{"formula": "Pd8AuIn2", "sg": "Immm", "case": "(001) surface, 12.0 Å film", "xc": "r2SCAN", "average nearest-neighbour interatomic distance [Å]": 2.699, "z_max − z_min of the slab's atomic positions [Å]": 10.71, "closest atom–atom distance [Å]": 2.652}
{"formula": "α-MgCl₂", "case": "free-standing 2D crystal, 2 layers", "xc": "HSE06+D3", "average nearest-neighbour interatomic distance [Å]": 2.500, "thickness between the outermost atoms [Å]": 8.753, "avg. interlayer spacing [Å]": 6.027}
{"formula": "TaGaO₄(110) slab", "sg": "C2/m, monoclinic", "case": "7.2 Å film", "xc": "HSE06", "average nearest-neighbour interatomic distance [Å]": 1.858, "z_max − z_min of the slab's atomic positions [Å]": 6.046, "closest atom–atom distance [Å]": 1.776}
{"formula": "MoTi(010) slab", "sg": "Pmmn, orthorhombic", "case": "4.7 Å film", "xc": "r2SCAN", "average nearest-neighbour interatomic distance [Å]": 2.564, "z_max − z_min of the slab's atomic positions [Å]": 3.003, "closest atom–atom distance [Å]": 2.463}
{"formula": "AgTi₃Te₆(112̄0) slab", "sg": "R3̄, rhombohedral", "case": "13.1 Å film", "xc": "PBEsol", "average nearest-neighbour interatomic distance [Å]": 2.691, "z_max − z_min of the slab's atomic positions [Å]": 12.39, "closest atom–atom distance [Å]": 2.586}
{"formula": "Zn₃Au₃Ca(112̄0) slab", "sg": "P6₃/m, hexagonal", "case": "8.3 Å film", "xc": "r2SCAN", "average nearest-neighbour interatomic distance [Å]": 2.629, "z_max − z_min of the slab's atomic positions [Å]": 8.562, "closest atom–atom distance [Å]": 2.475}
{"formula": "CoCr₂Ge(110) slab", "sg": "F4̄3m, cubic", "case": "8.1 Å film", "xc": "PBEsol", "remark": "doubtful", "average nearest-neighbour interatomic distance [Å]": 2.381, "z_max − z_min of the slab's atomic positions [Å]": 6.512, "closest atom–atom distance [Å]": 2.296}
{"formula": "Ag₃Pd₂Mg₄(101̄0) slab", "sg": "P3̄m1, trigonal", "case": "3.9 Å film", "xc": "r2SCAN", "average nearest-neighbour interatomic distance [Å]": 2.591, "z_max − z_min of the slab's atomic positions [Å]": 3.213, "closest atom–atom distance [Å]": 2.496}